First-principles data

compound  symmetry  case  method  remark  result
RuPt5  P4/mmm, tetragonal  (101) facet, 8.0 Å thick film  PBEsol  -  DOS within ~0.2 eV of E_F 1.510 states/eV per atom
Ge5SnSiC  Cm, monoclinic  -  HSE06  -  DOS within ~0.4 eV of E_F 0.072 states/eV per atom
Cu4In3Sn  Pmm2, orthorhombic  V_Sn^{0}, 32-atom supercell  r2SCAN+SOC  -  DOS within ~0.4 eV of E_F 0.317 states/eV per atom
Nb2VC2  -  slab model of the (001) surface, slab thickness of about 11 Å, indexed in the ordered cell, V atoms nearest the surface replaced with Ta  HSE06  -  DOS within ~0.2 eV of E_F 0.404 states/eV per atom
Ag2AuVS4  I-42m, tetragonal  (100) facet, 13.8 Å thick film  PBEsol  doubtful: the gap is so narrow that the bands may be crossed or inverted  calculated lowest direct band-gap energy E_dir 0.080 eV
MgPtAgGa  F-43m, cubic  Li_Mg, substitution level 1/8  r2SCAN+SOC  -  DOS within ~0.4 eV of E_F 0.303 states/eV per atom
BiIn2SbTe6  -  V_Te^{0} (site 5 of 6) in a sheet, 20-atom cell, μ_i = μ_i(pure element)  LDA  doubtful: it includes the strain energy of another functional's geometry  energy of formation 1.1 eV
Zr3MoRu2Si3  Cm  neutral Si-on-Ru antisite, 27-atom cell  HSE06  -  DOS within ~0.4 eV of E_F 0.270 states/eV per atom
Au5In2Sb2  P-3m1, trigonal  (11-20) facet, 8.2 Å thick film  BEEF-vdW  doubtful: it includes the strain energy of another functional's geometry  specific surface energy 0.5 J m⁻²
SrAg9Zn3  C2/m, monoclinic  O_i^{0}, 26-atom cell, μ_i = μ_i(pure element)  r2SCAN  -  energy of formation -2.0 eV
LaRh2P2  I4/mmm  (100) surface, 8.3 Å film  r2SCAN  -  DOS within ~0.2 eV of E_F 0.551 states/eV per atom
ZrTiGe4O12  C2, monoclinic  Ti_i^{0}, 36-atom supercell  PBEsol+DMFT  -  max. long-lived d moment (PM state) 0.978 μB; instantaneous d-shell moment (maximum over sites) 1.342 μB
MoGe5N8  Pmna, orthorhombic  distant pair  LDA  doubtful: the moment doesn't fit the electron count, so bands are partly filled on this k-mesh  net μ_spin per cell 1.438 μB; maximum spin magnetic moment on a single atom 0.550 μB
cesium hexabromouranate(IV) (Cs2UBr6)  Fm-3m, cubic  -  PET-OMat-S (machine-learned potential)  -  average volume per atom 42 Å3/atom
BaCaLa  P4/nmm, tetragonal  -  LDA  doubtful: it includes the strain energy of another functional's geometry  E_form 0.1 eV atom⁻¹
CaLaAuGe  F-43m, cubic  B_i^{0}, 32-atom cell, μ_i = μ_i(pure element)  r2SCAN+SOC  doubtful: it includes the strain energy of another functional's geometry  energy of formation 1.7 eV
MgPbSnSe3  P3m1, trigonal  (11-20) facet, 4.1 Å thick film  revTPSS  doubtful: it includes the strain energy of another functional's geometry  specific surface energy 0.2 J m⁻²
antiperovskite Sr3SnO  Pm-3m  -  PBEsol  -  longitudinal wave velocity of the polycrystalline aggregate 4.493 km/s; transverse elastic wave velocity in the polycrystal 2.793 km/s; elastic Debye temperature θ_D 307.4 K
platinum (Pt)  -  Pb_Pt, substitution level 1/27  r2SCAN+rVV10  -  DOS within ~0.4 eV of E_F 1.297 states/eV per atom
Mn2ZnC  -  slab model of the (11-20) surface, slab thickness of about 8 Å, indexed in the ordered cell, Mn atoms nearest the surface replaced with Fe  r2SCAN  doubtful  electron work function 4.4 eV
SrAuCuGe2  I-4m2, tetragonal  Si_Ge, substitution level 1/10  r2SCAN  -  length of lattice vector a 4.370 Å; c-axis lattice parameter 10.39 Å; doped-site bond distance d_avg, averaged over the 5 nearest neighbours 2.457 Å; change in average atomic volume -0.684 %
Ga6As5Sb  Pm, monoclinic  V_Ga^{0} (site 6 of 6), 48-atom cell, μ_i = μ_i(pure element)  MACE-MPA-0 (machine-learned potential)  -  energy of formation 1.6 eV
MgLa2Zn3In4  C222, orthorhombic  Cd_In (site 2 of 3), substitution level 1/12  r2SCAN  -  substitution energy 0.3 eV
NiCu4Al5  P4/mmm, tetragonal  -  r2SCAN  -  DOS within ~0.2 eV of E_F 0.210 states/eV per atom
magnesium orthovanadate (Mg3V2O8)  R-3m, rhombohedral  S_O (3-fold site), substitution level 1/32  LDA  doubtful: it includes the strain energy of another functional's geometry  substitution energy 3.7 eV
Sr2Pd4Sn3As  P-4m2  neutral Sr interstitial, 30-atom cell, from the pure elements  HSE06  doubtful: it includes the strain energy of another functional's geometry  energy of formation 2.4 eV
Y4Ge2N  I4/mmm, tetragonal  -  PBEsol  -  DOS within ~0.2 eV of E_F 0.712 states/eV per atom; G_VRH 49.66 GPa; Hill-averaged Young's modulus 125.6 GPa; elastic modulus C11 190.8 GPa; elastic modulus C12 28.23 GPa; elastic modulus C13 50.17 GPa
RuPt5Pd4  P4/mmm  (110) surface, 5.8 Å film  HSE06  doubtful: it includes the strain energy of another functional's geometry  specific surface energy 1.9 J m⁻²
ZrPd5Ag2  I4/mmm, tetragonal  (100) facet, 10.1 Å thick film  r2SCAN  -  calculated band gap E_g 0.0 eV
AgZnPS4  I-4, tetragonal  -  PET-OMat-S+D3(BJ) (machine-learned potential)  -  elastic modulus C44 19.76 GPa; polycrystalline Poisson's ratio ν (Hill average) 0.341; longitudinal wave velocity of the polycrystalline aggregate 3.971 km/s; transverse elastic wave velocity in the polycrystal 1.950 km/s; elastic Debye temperature θ_D 234.6 K
2H-silicon carbide  P63mc, hexagonal  Li_Si, substitution level 1/36  r2SCAN  -  net μ_spin per cell 3 μB; maximum spin magnetic moment on a single atom 0.363 μB
BaSrNi2Zn2Ge4  C222, orthorhombic  -  HSE06  -  average volume per atom 19 Å3/atom